We ran r2SCAN ΔSCF on r2SCAN+rVV10 geometries on a surface Mo atom (bonded to O and 10 Mo, and to F of the adsorbate; 1.1 Å below the adsorbate-free surface's top heavy atom) beside intact adsorbed HF on Mo(110), with half a layer of O in threefold hollows (2×1) (coverage 0.89 per nm²) (remark: its lab check passed, but had no case like this; at best metastable, as a reacted form is lower) and found that its Mo 3d5/2 XPS peak position on a Fermi-referenced binding-energy scale calibrated with one measured line is 228.07 eV, its Mo 3d5/2 binding energy shift relative to the substrate peak is 0.18 eV, its initial-state Mo 3d5/2 chemical shift referenced to the substrate signal is 0.33 eV and its Mo 3d5/2 final-state shift vs. the substrate line is -0.15 eV.